Calculated properties

Al2NP (R3m), (11-20) surface, 5.2 Å film; PBEsol; ionization potential: 5.22 eV
(11$\bar{2}$0) ordered Mg$_{0.25}$Zn$_{0.75}$O surface (P3m1), 6.5 Å film; HSE06@PBE; ionization potential: 7.40 eV
HfSSe (P3m1), free-standing 2D crystal, 4 layers; rVV10; ionization potential: 5.81 eV
CaMgSi (Pnma), (010) surface, 11.0 Å film; PBE; ionization potential: 3.00 eV